| Crystal | System | Theory | Remark | Result |
|---|---|---|---|---|
| CHOH on Ir(111) at an initial Cp coverage of 1.9 nm⁻² | supercell area of 1.61 nm² | optB88-vdW//rev-vdW-DF2 | the same calculation in rev-vdW-DF2 missed its lab check on clean surfaces; the layer has a lower arrangement that the search missed | formation energy relative to CH$_4$(g), H$_2$O(g) and H$_2$(g) 1.06 eV |
| germanium vacancy close to the Ge(001)/HfO$_2$ interface | 1.8 Å inside the Ge at interface 1, the upper (001) face against HfO$_2$, a site bonded to 4 Ge, Fermi level at Ge VBM, with Ge as reservoir | DFT (r2SCAN) | one site in one model; the defect moves or rebonds away from this site; includes a wider rearrangement of the stack; not checked against measurements | E^f (q = +4) -1.11 eV; E^f (q = +3) -1.37 eV; E^f (q = +2) -1.51 eV |
| PtI adsorbed on Pt(111) | - | rev-vdW-DF2 | this method missed its lab check | reaction energy of formation from solid platinum, gaseous HI and gaseous H$_2$ -0.81 eV |
| SiH$_3$* on NbSi$_2$(10$\bar{1}$2) (Si-terminated) with 16.9 Nb per nm² pre-adsorbed | supercell area of 1.53 nm² | rev-vdW-DF2 | this method missed its lab check on clean surfaces; the surface itself rearranges; the layer rearranges into a lower form than its reference; an adsorbed state may be short-lived; the layer is metastable | reaction energy of formation from gaseous SiH$_4$ and gaseous H$_2$ -2.15 eV; change in E$_{ads}$ with respect to the pristine surface (positive = less strongly bound) -1.24 eV |